Simulation summary

r²SCAN gives Cr5W (space group Cmmm) (remark: doubtful) a net moment of 0.02 μB per atom.
vdW-DF-cx predicts that Mn3V2O8 (space group P-1) has a net moment of 1.15 μB per atom.
GGA-PBEsol predicts that Co2LuYC2 (space group Fmmm) has a net moment of 0.13 μB per atom.
mBEEF gives Pt8Co (space group I4/mmm) a net moment of 0.38 μB per atom.